When the gas-phase dissociative electron attachment e⁻ + Ti(NH2)2(NMe2) → Ti(NH2)2 + NMe2⁻ is calculated with B2GP-PLYP-D3(BJ)//ωB97X-D3(BJ) (remark: not checked against measurements), the reaction threshold energy from thermochemistry at 0 K is 3.20 eV. When the gas-phase dissociative ionization e⁻ + GaMe(OAc) → GaMe + OAc⁺ (rearranged) + 2 e⁻ is calculated with r²SCAN-D4//ωB97X-D3(BJ) (remark: not checked against measurements), the reaction threshold energy from thermochemistry at 0 K is 11.04 eV. We ran r²SCAN-D4//ωB97X-D3(BJ) on dissociative ionization of gaseous NbS2 into NbS + S⁺ + 2 e⁻ by electron impact (remark: not checked against measurements) and found that its reaction threshold energy from thermochemistry at 0 K is 15.43 eV. We ran ωB97M-V//ωB97X-D3(BJ) on the gas-phase dissociative ionization e⁻ + ZnMe(OtBu) → ZnMe⁺ + OtBu + 2 e⁻ (remark: not checked against measurements) and found that its reaction threshold energy from thermochemistry at 0 K is 11.08 eV. When the gas-phase dissociative ionization e⁻ + MoCpMe2 → MoMe2⁺ + Cp + 2 e⁻ is calculated with ωB97M-V//ωB97X-D3(BJ) (remark: not checked against measurements; a ground state's spin is unsure), the reaction threshold energy from thermochemistry at 0 K is 10.65 eV. We ran PBE0-D3(BJ)//ωB97X-D3(BJ) on the gas-phase ion-pair formation e⁻ + GaMe(NH2) → GaMe⁺ + NH2⁻ + e⁻ (remark: not checked against measurements) and found that its reaction threshold energy from thermochemistry at 0 K is 9.30 eV. We ran r²SCAN-D4//ωB97X-D3(BJ) on the gas-phase ion-pair formation e⁻ + Se(tBu)Cl → Se(tBu)⁺ + Cl⁻ + e⁻ (remark: not checked against measurements) and found that its reaction threshold energy from thermochemistry at 0 K is 7.51 eV. We ran r²SCAN-D4//ωB97X-D3(BJ) on the gas-phase dissociative ionization e⁻ + SeHI → SeI + H⁺ + 2 e⁻ (remark: not checked against measurements) and found that its reaction threshold energy from thermochemistry at 0 K is 16.45 eV. When the gas-phase dissociative electron attachment e⁻ + SiHMe(OEt) → SiMe(OEt) + H⁻ is calculated with ωB97M-V//ωB97X-D3(BJ) (remark: not checked against measurements), the reaction threshold energy from thermochemistry at 0 K is 1.36 eV. We ran B2GP-PLYP-D3(BJ)//ωB97X-D3(BJ) on the gas-phase ion-pair formation e⁻ + pyrimidine → C4H3N2⁺ (SMILES [c]1cncnc1) + H⁻ + e⁻ (remark: not checked against measurements) and found that its reaction threshold energy from thermochemistry at 0 K is 13.14 eV. When the gas-phase DEA reaction HfCl(OH)3 + e⁻ → Hf(OH)3⁻ + Cl is calculated with CCSD(T)//ωB97X-D3(BJ) (remark: not checked against measurements), the reaction threshold energy from thermochemistry at 0 K is 4.80 eV. When the gas-phase ion-pair formation e⁻ + InMe2(dmp) → InMe(dmp)⁺ + CH3⁻ + e⁻ (dmp: 3-dimethylaminopropyl) is calculated with ωB97M-V//ωB97X-D3(BJ) (remark: not checked against measurements), the reaction threshold energy from thermochemistry at 0 K is 7.70 eV. When the gas-phase dissociative ionization e⁻ + HiPr-amd → (CH3)2CHNC(CH3)NH + iPr⁺ + 2 e⁻ (parent molecule: N,N'-diisopropylacetamidine) is calculated with ωB97M-V//ωB97X-D3(BJ), the reaction threshold energy from thermochemistry at 0 K is 10.64 eV. When the gas-phase dissociative ionization e⁻ + Ge(allyl)Cl3 → GeCl3 + allyl⁺ + 2 e⁻ is calculated with PBE0-D3(BJ)//ωB97X-D3(BJ) (remark: not checked against measurements), the reaction threshold energy from thermochemistry at 0 K is 10.73 eV. When e + Si2H6 → H + Si2H5+ + 2e (dissociative ionization, gas phase) is calculated with PBE0-D3(BJ)//ωB97X-D3(BJ) (remark: not checked against measurements), the reaction threshold energy from thermochemistry at 0 K is 11.32 eV. We ran ωB97M-V//ωB97X-D3(BJ) on the gas-phase dissociative electron attachment e⁻ + Cu(acac)(OH2) → Cu(OH2) + acac⁻ (acac: acetylacetonato) (remark: not checked against measurements) and found that its reaction threshold energy from thermochemistry at 0 K is 1.17 eV. When the gas-phase ion-pair formation e⁻ + AlCl2(NCO) → AlCl2⁺ + NCO⁻ + e⁻ is calculated with B2GP-PLYP-D3(BJ)//ωB97X-D3(BJ) (remark: not checked against measurements), the reaction threshold energy from thermochemistry at 0 K is 9.48 eV. We ran B2GP-PLYP-D3(BJ)//ωB97X-D3(BJ) on the gas-phase ion-pair formation e⁻ + CHF2CF2 → C2F4⁺ + H⁻ + e⁻ (parent molecule: 1,1,2,2-tetrafluoroethyl radical) (remark: not checked against measurements) and found that its reaction threshold energy from thermochemistry at 0 K is 11.49 eV. We ran CCSD(T)//ωB97X-D3(BJ) on the gas-phase dissociative electron attachment e⁻ + ZrCl3(NHMe) → ZrCl2(NHMe) + Cl⁻ (remark: not checked against measurements) and found that its reaction threshold energy from thermochemistry at 0 K is 1.47 eV. When the reaction AsOCl3(g) + e⁻ → AsOCl2⁺(g) + Cl⁻(g) + e⁻ is calculated with r²SCAN-D4//ωB97X-D3(BJ) (remark: not checked against measurements), the reaction threshold energy from thermochemistry at 0 K is 8.84 eV. When the gas-phase dissociative ionization e⁻ + MoPhF5 → MoF5⁺ + Ph + 2 e⁻ is calculated with ωB97M-V//ωB97X-D3(BJ) (remark: not checked against measurements), the reaction threshold energy from thermochemistry at 0 K is 11.55 eV. We ran r²SCAN-D4//ωB97X-D3(BJ) on gas-phase dissociative attachment (e + SO(OH)2 → OH + SO(OH)⁻) (parent molecule: sulfurous acid) (remark: not checked against measurements) and found that its reaction threshold energy from thermochemistry at 0 K is 2.13 eV. We ran r²SCAN-D4//ωB97X-D3(BJ) on the gas-phase dissociative electron attachment e⁻ + Si(nBu)Cl3 → SiCl3 + nBu⁻ (remark: not checked against measurements) and found that its reaction threshold energy from thermochemistry at 0 K is 3.73 eV. We ran ωB97M-V//ωB97X-D3(BJ) on the gas-phase ion-pair formation e⁻ + LaCl3(OMe2) → LaCl2(OMe2)⁺ + Cl⁻ + e⁻ (remark: not checked against measurements) and found that its reaction threshold energy from thermochemistry at 0 K is 7.03 eV. When the gas-phase dissociative electron attachment e⁻ + IrCp(chd) → Ir(chd)⁻ + Cp (chd: 1,3-cyclohexadiene) is calculated with PBE0-D3(BJ)//ωB97X-D3(BJ) (remark: not checked against measurements), the reaction threshold energy from thermochemistry at 0 K is 4.77 eV. We ran CCSD(T)//ωB97X-D3(BJ) on the gas-phase dissociative ionization e⁻ + Si(allyl)F3 → Si(allyl)F2 + F⁺ + 2 e⁻ (remark: not checked against measurements) and found that its reaction threshold energy from thermochemistry at 0 K is 24.21 eV. We ran ωB97M-V//ωB97X-D3(BJ) on the gas-phase dissociative electron attachment e⁻ + SnMe(NH2)2 → SnMe(NH2) + NH2⁻ (remark: not checked against measurements) and found that its reaction threshold energy from thermochemistry at 0 K is 0.93 eV. When the gas-phase dissociative electron attachment e⁻ + Ni(OMe) → Ni⁻ + OCH3 is calculated with CCSD(T)//ωB97X-D3(BJ) (remark: not checked against measurements; spin-contaminated), the reaction threshold energy from thermochemistry at 0 K is 1.70 eV. We ran PBE0-D3(BJ)//ωB97X-D3(BJ) on the gas-phase reaction e + Ga(PH3) → Ga⁺ + PH3 + 2e (remark: not checked against measurements) and found that its reaction threshold energy from thermochemistry at 0 K is 6.37 eV. We ran r²SCAN-D4//ωB97X-D3(BJ) on the gas-phase dissociative ionization e⁻ + Mo(MeCp)(CO) → Mo(CO) + MeCp⁺ + 2 e⁻ (remark: not checked against measurements; a ground state's spin is unsure) and found that its reaction threshold energy from thermochemistry at 0 K is 11.63 eV. When the gas-phase ion-pair formation e⁻ + SiH(NMe2) → Si(NMe2)⁺ + H⁻ + e⁻ is calculated with ωB97M-V//ωB97X-D3(BJ) (remark: not checked against measurements), the reaction threshold energy from thermochemistry at 0 K is 8.73 eV. When dissociative ionization of gaseous RhOCl into RhCl + O⁺ + 2 e⁻ by electron impact is calculated with ωB97M-V//ωB97X-D3(BJ) (remark: not checked against measurements), the reaction threshold energy from thermochemistry at 0 K is 17.32 eV.